Simulation summary

Within r2SCAN meta-GGA, wurtzite-stannite Cu2MgSiSe4 is found to have a mh* along a of 0.41 m₀, a hole effective mass along [001] of 2.0 m₀ and a mh* along b of 2.9 m₀.
Within r2SCAN+rVV10, CsP15 (space group P-1, No. 2) is found to have a hole effective mass mh* at 7° to the [1−10] axis of 1.9 m₀, a hole effective mass along [111] of 3.6 m₀ and a hole effective mass mh* at 12° to the [11−1] axis of 14 m₀.
Within r2SCAN meta-GGA, SrSiTeO6 (space group P-31c, No. 163) is found to have a hole effective mass in the ab plane of 8.9 m₀ and a hole effective mass along [001] of 6.7 m₀.
PtSe (space group P42/m, No. 84) was studied in r2SCAN meta-GGA, where its hole effective mass in the ab plane equals 0.71 m₀ and its hole effective mass along [001] equals 2.5 m₀.
Within r2SCAN meta-GGA, Sr4Ta2O9 (space group P63/m, No. 176) is found to have a hole effective mass in the ab plane of 5.6 m₀ and a hole effective mass along [001] of 13 m₀.
Within r2SCAN+U, MgCoP4O12 (space group C2/c, No. 15) is found to have a hole effective mass mh* at 4° from [001] of 50 m₀.
CaIn2F8 (space group C2/m, No. 12) was studied in r2SCAN meta-GGA, where its mh* along b equals 3.1 m₀, its hole mass 2° off the ab-plane normal equals 3.8 m₀ and its mh at 2° to [100] equals 17 m₀.
HgGe2S4 (space group I4/m, No. 87) was studied in r2SCAN+rVV10, where its hole effective mass in the ab plane equals 2.2 m₀ and its hole effective mass along [001] equals 0.83 m₀.
C24H40N2Si2 (space group P-1, No. 2) was studied in r2SCAN+rVV10, where its hole effective mass mh* at 5° to the [110] axis equals 2.1 m₀ and its hole effective mass along [1−10] equals 16 m₀.
C2H4N4O (space group P21/c, No. 14) was studied in r2SCAN+rVV10, where its hole effective mass mh* at 4° from [001] equals 4.4 m₀, its mh* along b equals 19 m₀ and its hole effective mass at 4° from the a* axis equals 21 m₀.
Within r2SCAN+rVV10, CsSmSe2 (space group R-3m) is found to have a hole effective mass in the ab plane of 0.54 m₀ and a hole effective mass along [001] of 3.6 m₀.
Within r2SCAN meta-GGA, BaTi(AsO4)2 (space group P-3) is found to have a hole effective mass in the ab plane of 3.7 m₀ and a hole effective mass along [001] of 5.9 m₀.